First-principles data

At the r2SCAN+rVV10 level, C10H12Cl2CuO6 (C2/c, no. 15) shows a hole mass (at 2° from c) of 8.1 m_e. At the r²SCAN level, CuSe2O5 (Pbcn) shows a magnetic moment of 0.00 μB/atom. According to r²SCAN, Hf5N6Sc (C2/m, no. 12) has a field gradient Vzz (Sc) of -0.28 ×10²¹ V/m², a field gradient's asymmetry (Sc) of 0.26, a quadrupole coupling size (Sc) of 1.51 MHz and a highest NQR line (Sc) of 0.321 MHz. At the r2SCAN+rVV10 level, CsCeAuTe3 (Cmcm) shows an electron density of states mass of 37 m_e, an effective density of conduction states at 300 K of 5.5e+21 per cm³, a distance to the next conduction band of 0.00 eV, a hole mass of 1.1 m_e, a hole density of states mass of 2.2 m_e and an effective density of valence states at 300 K of 8.4e+19 per cm³. According to r²SCAN, In4LaPt4 (P63/mmc, no. 194) has a calculated band gap of 0.00 eV. At the r²SCAN level, AgAu4Sn (C2/m) shows a plasma frequency of 7.10 eV, a rms Fermi velocity of 10.8 ×10⁵ m/s, a resistivity times mean free path of 11.0 ×10⁻¹⁶ Ω m², a lowest plasma frequency of 6.70 eV, a highest plasma frequency of 7.34 eV and a resistivity times mean free path along best axis of 10.4 ×10⁻¹⁶ Ω m². At the r²SCAN level, ScWFe4 (F-43m) shows a plasma frequency of 3.25 eV, a rms Fermi velocity of 2.68 ×10⁵ m/s, a resistivity times mean free path of 13.3 ×10⁻¹⁶ Ω m² and a spin polarisation of current of -31 %. According to r²SCAN, Ca2Ga4NiZn3 (P-4m2, no. 115) has an interband ε2 (3 eV) of 12 and an interband ε2 (5 eV) of 6.5. According to r²SCAN, In3Sc12Zn (P4/mmm, no. 123) has a mean Bader basin volume (Sc) of 16.4 Å³, a mean Bader basin volume (Zn) of 34.5 Å³ and a mean Bader basin volume (In) of 40.2 Å³. According to r²SCAN, Ga4Pt2Y3 (C2/m, no. 12) has a width of hyperbolic range of 0.00 eV and a mean interband ε2 from 800 to 2500 nm of 40. At the r²SCAN level, MgPd6Zn (P4/mmm, no. 123) shows a field gradient Vzz (Mg) of -0.07 ×10²¹ V/m², a field gradient's asymmetry (Mg) of 0.00, a quadrupole coupling size (Mg) of 0.355 MHz, a highest NQR line (Mg) of 0.107 MHz, a field gradient Vzz (Zn) of 0.17 ×10²¹ V/m² and a field gradient's asymmetry (Zn) of 0.00. According to r²SCAN, Al2Pd5Y (I4/mmm, no. 139) has an interband ε2 (3 eV) of 17 and an interband ε2 (5 eV) of 6.7. At the r2SCAN+rVV10 level, Ga2Na2Te3 (C2/m, no. 12) shows a distance to the next valence band of 0.44 eV. According to r2SCAN+rVV10, C14H13AgF6N5P (P-1) has a mean Bader basin volume (Ag) of 21.0 Å³, a mean Bader basin volume (C) of 10.0 Å³, a mean Bader basin volume (P) of 2.1 Å³, a mean Bader basin volume (N) of 14.9 Å³, a mean Bader basin volume (H) of 6.1 Å³ and a mean Bader basin volume (F) of 14.8 Å³. According to r²SCAN, Ir2O7Sr2 (Fd-3m, no. 227) has a states at the Fermi level of 0.55 per eV per atom. According to r2SCAN+rVV10, C12H14CuN4O4 (Fdd2, no. 43) has a formation energy of -0.29 eV/atom. According to r²SCAN, IrRuY2Zn (Imm2, no. 44) has a shear modulus of 39.3 GPa, a Young's modulus of 106 GPa, a Poisson ratio of 0.35, a density of 8.95 g/cm³, a hydrostatic bulk modulus of 117 GPa and a universal anisotropy index of 0.56. According to HSE, S6SnSr5 (C2/m, no. 12) has a calculated band gap of 2.79 eV. At the r²SCAN level, hexagonal Fe7Th2 shows a calculated band gap of 0.00 eV. According to r2SCAN+rVV10, Cr2Te4Zr (C2/m, no. 12) has a volume of 26.3 Å³/atom. According to r²SCAN, HfMg3N6Ti2 (C2/m, no. 12) has an elastic constant (C46) of -24.1 GPa. According to r2SCAN+U, CoFe3Mn2O24P6 (P1, no. 1) has a hole mass (at 15° from [1−11]) of 2.9 m_e, a hole mass (at 19° from [011]) of 6.4 m_e and a hole mass (at 9° from [110]) of 8.8 m_e. At the r2SCAN+rVV10 level, PtVSe4 (Cm) shows a volume of 21.5 Å³/atom. According to r2SCAN shifted to the HSE06 gap, NaO5TiV (C2/c, no. 15) has an onset of direct absorption at 1 per μm of 4.08 eV, a calculated onset above band gap of 0.23 eV, an onset of direct absorption at 10 per μm of 4.32 eV, a direct absorption at 589 nm of 0.00 per μm and an efficiency of an ideal solar cell 0.5 μm thick by direct absorption of 0.0 %.